Computed values

adsorbed CH3C(CH)NCHC on Si-terminated CoSi2(111) by RPBE//rev-vdW-DF2 (remark: the same calculation in rev-vdW-DF2 missed its lab check) => formation energy (against CH4(g), NH3(g) and H2(g)) 7.58 eV
clean Mo(110), Mo(C6H6)2 adsorbed on a full inhibitor layer of butanethiol (bound by BuSH → C4H9S* + ½ H2; 5.9 per nm²), less one molecule per cell,, 1.54 nm² of surface per supercell by transition-state theory on rev-vdW-DF2//r2SCAN+rVV10 (remark: not checked against measurements; a structure isn't fully relaxed; with estimated vibrations) => Arrhenius activation energy of molecular desorption (250 °C) 0.41 eV, log10 of the rate constant of molecular desorption in s⁻¹ (150 °C) 11.5, log10 of the rate constant of molecular desorption in s⁻¹ (250 °C) 12.5, log10 of the rate constant of molecular desorption in s⁻¹ (350 °C) 13.1
hydroxylated α-quartz SiO2(0001) (9.7 geminal OH/nm²), C atom (in C3H9Si; bonded to 3 H and Si; one of 3 alike) of the adsorbed product of the step O-H* + SiMe3(NMe2) → O-SiMe3* + HNMe2, adsorbed at a surface density of 0.70 × 10¹⁴ per cm² by PBEsol ΔSCF on r2SCAN+rVV10 geometries (remark: its lab check passed, but had no case like this; the product may have lower forms) => core-level C 1s binding energy (from the vacuum level of the adsorbate-free surface, calibrated to one measured line) 289.65 eV
MeOH adsorbed on bare amorphous InGaZnO4, not dissociated, surface concentration 0.86E14 cm-2 by HSE06-D3//r2SCAN+rVV10 (remark: not checked against measurements; one small patch, and a learned potential made the glass) => adsorption energy (negative if bound) -1.50 eV
clean Si(111)-(2×2) with adatoms, reaction AsH3(g) → AsH2* + H* (dissociative adsorption; AsH2 goes to the Si adatom and H to the Si rest atom) at an adatom and the nearest rest atom (bare Si and bare Si), slab model with a 1.54 nm² lateral cell by RPBE//r2SCAN+rVV10 (remark: not checked against measurements) => adsorption energy before reaction (negative if bound) -0.01 eV, reaction energy (from the separated reactants to the product) -1.68 eV
free-standing (100) slab of tetragonal (P42/nmc) ZrO2 with 8 cation layers, reference cell for hkl: 3.6 × 3.6 × 5.2 Å, O → NH substitutions per face: 1 per 37 Å² by HSE06 on r2SCAN+rVV10 geometries (remark: not checked against measurements; it may have no barrier to the lower form; sensitive to the arrangement of H; only metastable; the k-mesh can miss a band edge) => electron affinity (from the bulk band edge, mean of both faces) 1.48 eV
C3H4N2(aq), singlet, protonated at ring N; ligand, in any protonation state: pyrazole by B3LYP-D4/C-PCM with no outer waters => N-H bond length of the most positive H 1.018 Å, zero-point energy 186.8 kJ/mol
monoclinic HfO2 (space group P21/c), Ta dopant on a Hf site (TaHf), net spin moment: 1 μB for charge 0, 2 μB for charge -1 by HISS (remark: the host also self-traps holes; such values missed their lab check) => emission width at 0 K (hole capture at charge -1) 0.56 eV
MoO2Cl2 on an otherwise clean W(110) surface, not dissociated, surface concentration 0.88E14 cm-2 by rev-vdW-DF2 (remark: partly dissociated, with a bond stretched by over 18%; at best metastable, as a reacted form is lower in r2SCAN+rVV10) => shortest bond from adsorbate Mo to surface W 2.38 Å
reaction in water in which ethaneperoxoic acid oxidizes the germanium cluster model GeH(GeH3)2-H at its Ge–H bond, microsolvated by 3 additional waters, 1 mol/L etchant, concerted oxidation by r2SCAN-D4/SMD//B3LYP-D4 (remark: this method missed its lab check) => Gibbs energy of the reactant complex relative to the separated reactants (25 °C) 20.9 kJ/mol, Gibbs energy of the transition state relative to the separated reactants (Ge-O forms, H-O forms, Ge-H breaks, O-O breaks and 2 H transfers, 25 °C) 64.0 kJ/mol, Gibbs energy of the product complex relative to the separated reactants (25 °C) -333.9 kJ/mol
adsorbed carbon atom on Si-terminated TiSi2(111) (C54 phase) in the presence of 13.2 preadsorbed Si atoms per nm², slab area 1.36 × 10⁻¹⁴ cm² per cell by r2SCAN+rVV10//rev-vdW-DF2 (remark: the same calculation in rev-vdW-DF2 missed its lab check on clean surfaces; the search may have missed a lower arrangement of the layer) => formation energy (against CH4(g) and H2(g)) 1.52 eV
polar orthorhombic (Pca21) ZrO2 with Sc on 6.25% of the cation sites and compensating vacancies on 1.56% of the O sites, (001) film at -3% biaxial strain, one quasi-random Zr30Sc2O63 cell, lowest unconstrained path found for polarization reversal in 32 formula units by DFT (LDA) (remark: not checked against measurements; the path passes a structure below both polar states) => switching barrier 25.7 meV per formula unit
the reaction Si3H8* → SiH3SiH2SiH2* + H* on Si-terminated NiSi2(111) by harmonic transition-state theory on r2SCAN+rVV10//rev-vdW-DF2 (remark: the same calculation in rev-vdW-DF2 missed its lab check on barriers) => log10 of the forward rate constant in s⁻¹ (200 °C) 5.2, log10 of the forward rate constant in s⁻¹ (300 °C) 6.4, log10 of the forward rate constant in s⁻¹ (400 °C) 7.3, log10 of the backward rate constant in s⁻¹ (300 °C, per site at unit coverages) -1.2, log10 of the reaction probability per collision from the gas (300 °C) -6.0
gas-phase reaction ZnCl(NEtMe) → ZnCl + NEtMe by a collision-limit estimate on PBE0-D3(BJ) (remark: not checked against measurements) => log10 of an upper bound on the high-pressure rate constant in s⁻¹ (200 °C) -10.9, log10 of an upper bound on the high-pressure rate constant in s⁻¹ (300 °C) -5.7, log10 of an upper bound on the high-pressure rate constant in s⁻¹ (400 °C) -2.1
Pd5HgAs (space group P4/mmm), r2SCAN structure by LAK + Boltzmann transport with a constant mean free path (remark: not checked against measurements) => transverse orbital magnetoresistance Δρ/ρ (averaged over three axes, with field times mean free path at 100 T nm) 1.8 %, transverse orbital magnetoresistance Δρ/ρ (averaged over three axes, with field times mean free path at 1000 T nm) 43 %, longitudinal orbital magnetoresistance Δρ/ρ (averaged over three axes, with field times mean free path at 100 T nm) 0.76 %, longitudinal orbital magnetoresistance Δρ/ρ (averaged over three axes, with field times mean free path at 1000 T nm) 17 %
amorphous Si3N4 with 4.3 NH2 and 4.3 NH per nm², reaction N-H* + SiH3(NiPr2) → N-SiH3* + HNiPr2 (SiH3(NiPr2) = (diisopropylamino)silane), 1.16 nm² cell, gas at 10 Pa by transition-state theory on rev-vdW-DF2//r2SCAN+rVV10 (remark: this method missed its lab check on sticking probabilities; a lower path may exist; its edge-sharing tetrahedra may be unusually reactive; one patch of a glass that a learned potential made; the slab has a lower form) => Arrhenius activation energy of the reaction from the adsorbed state (250 °C) 1.06 eV, log10 of the rate constant of the reaction from the adsorbed state in s⁻¹ (250 °C) 1.2, log10 of the reverse rate constant in s⁻¹ (250 °C) -1.5, log10 of the reaction probability per collision (250 °C) -12.0